ordered InP$_{0.6}$As$_{0.4}$ (R3m), external pressure of 6 GPa / PET-MAD-S 1.6 (machine-learned potential) / mean atomic volume: 24.7 Å^3/atom
ordered CdAl$_{1.5}$Ga$_{0.5}$S$_{4}$ (C2), ε$_{biax}$ = +4.5% in the (010) plane / r²SCAN / mean atomic volume: 23.3 Å^3/atom
SnSiO4 (P2) / MACE-MPA-0+D3(BJ) (machine-learned potential) / mean atomic volume: 14.0 Å^3/atom
AsIn$_{3}$PSb (Cm), uniaxial strain ∥ [100]: +1.5% / SevenNet-0 (machine-learned potential) / mean atomic volume: 30.8 Å^3/atom